Simulation summary

Crystal & Symmetry & Functional & min. optical phonon freq. at Γ (imag. as negative) [1/cm] \\
\hline
PbOs$_2$Ti & Fm$\bar{3}$m & HISS & 175.8 \\
Pt$_2$TiMg & P4/mmm & PBEsol & 78.34 \\